{"compound": "SrZn11", "space_group": "I4_1/amd, No. 141", "system": "Ga at the Zn position (site 3 of 3), 1 in every 22 substituted", "method": "r²SCAN", "substitution energy [eV]": 0.15}
{"compound": "Cu2SnCl6", "space_group": "R3, No. 146", "system": "Ag at the Cu position (site 2 of 2), 1 in every 8 substituted", "method": "DD-r²SCANH", "remark": "doubtful", "calculated largest energy gap near the Fermi level [eV]": 2.878}
{"compound": "InGaB2N4", "space_group": "I-42m, No. 121", "method": "HSE", "calculated largest energy gap near the Fermi level [eV]": 3.314, "calculated energy gap between occupied and unoccupied states [eV]": 3.314}
{"compound": "In2GaSb3", "space_group": "Cm, No. 8", "system": "neutral interstitial Sb, 30-atom simulation cell, with respect to the elemental phases", "method": "PET-OMat-S (machine-learned potential)", "formation enthalpy [eV]": 2.05}
{"compound": "HfTi3Si4", "space_group": "Pmc2_1, No. 26", "method": "GGA-PBEsol", "cell volume per atom [Å^3/atom]": 15.1}
{"compound": "PtCu3", "space_group": "Pm-3m", "system": "Y substituting for Pt, 1 in 8", "method": "GGA-PBEsol", "density of states within about 0.4 eV of the Fermi energy [states/eV per atom]": 0.401}
{"compound": "MgPtCuIn", "space_group": "F-43m", "system": "(110) surface, 6.7 Å film", "method": "GGA-PBEsol", "surface energy σ [J/m^2]": 1.11}
{"compound": "Hf2IrNi3Si4", "space_group": "P-4m2", "system": "V substituting for Hf, 1 in 8", "method": "HSE", "density of states within about 0.4 eV of the Fermi energy [states/eV per atom]": 0.232, "spin polarization around the Fermi energy [%]": 5.16, "net spin magnetic moment per cell [μ_B]": 1.89, "max. atomic spin moment m_s [μ_B]": 2.305}
{"compound": "(10-10) TlCoCl3 surface", "space_group": "P6_3/mmc, No. 194", "system": "17.6 Å slab", "method": "HSE", "remark": "doubtful: this k-mesh is coarse for a metal", "electron affinity (EA) [eV]": 3.22}
{"compound": "antiperovskite Ca3GeN", "system": "Si at the Ge position, 1 in every 8 substituted", "method": "HSE", "substitution energy [eV]": 0.56}
{"compound": "alpha-Ga2O3", "space_group": "R-3c", "system": "(0001) surface, 4.5 Å film", "measured": "bulk Ga2O3 (α, corundum, R-3c): band gap = 5.1 eV", "method": "r²SCAN", "calculated bandgap [eV]": 2.87}
{"compound": "ScGeTe", "space_group": "P4/nmm, No. 129", "method": "HSE", "calculated bandgap [eV]": 0.00}
{"compound": "(100) Sr3Ga4 surface", "space_group": "Immm, No. 71", "system": "4.3 Å slab", "method": "GGA-PBEsol", "density of states within about 0.2 eV of the Fermi energy [states/eV per atom]": 0.588}
{"compound": "(110) RuPtNi2 surface", "space_group": "P4/mmm, No. 123", "system": "5.6 Å slab", "method": "LDA", "work function Φ [eV]": 5.45}
{"compound": "InGaAlSb3", "space_group": "Amm2", "system": "Si substituting for Al, 1 in 4", "method": "HSE12", "density of states within about 0.4 eV of the Fermi energy [states/eV per atom]": 0.258}
{"compound": "Ca4Cu3AgCo2O4S4", "space_group": "C222, No. 21", "method": "MACE-MPA-0 (machine-learned potential)", "remark": "doubtful: it relaxed to a cell whose proportions differ from the given one's by over 8%", "cell volume per atom [Å^3/atom]": 14.9}
{"compound": "Cd3ZnSe2Te2", "space_group": "Pm, No. 6", "system": "In at the Cd position (site 2 of 3), 1 in every 12 substituted", "method": "HSE", "substitution energy [eV]": 1.20}
{"compound": "Mg2WRh3", "space_group": "P4/mmm, No. 123", "system": "Zn at the Mg position, 1 in every 8 substituted", "method": "r²SCAN", "density of states within about 0.4 eV of the Fermi energy [states/eV per atom]": 0.574}
{"compound": "Ru3Ga", "space_group": "P63/mmc", "method": "HISS", "remark": "doubtful: the average over energy may be far from the value at the Fermi level itself, and can even change the other way", "density of states within about 0.4 eV of the Fermi energy [states/eV per atom]": 0.841}
{"compound": "stannite Cu2CdSnSe4", "space_group": "I-42m, No. 121", "system": "Bi at the Sn position, 1 in every 4 substituted", "method": "r²SCAN", "unit-cell parameter a [Å]": 5.871, "unit-cell edge length c [Å]": 11.55, "average of the 4 shortest interatomic distances from the doping site [Å]": 2.762, "change in average atomic volume [%]": 1.321}
{"compound": "zinc-blende GaSb", "system": "Cu at the Ga position, 1 in every 16 substituted", "method": "r²SCAN+rVV10", "remark": "doubtful", "substitution energy [eV]": 0.83}
{"compound": "Hf3NbCo8", "space_group": "R3m, No. 160", "method": "r²SCAN", "density of states within about 0.4 eV of the Fermi energy [states/eV per atom]": 0.895, "spin polarization around the Fermi energy [%]": -6.20, "max. atomic spin moment m_s [μ_B]": 1.439}
{"compound": "Li2SeI6", "space_group": "R-3, No. 148", "method": "r²SCAN+D3(BJ)", "calculated bandgap [eV]": 1.80}
{"compound": "ZrGeSSe3", "space_group": "Cmc2_1, No. 36", "system": "2D form, 1L nanosheet", "method": "SG4", "remark": "doubtful: it includes the strain energy of another functional's geometry", "formation energy [eV/atom]": -0.83}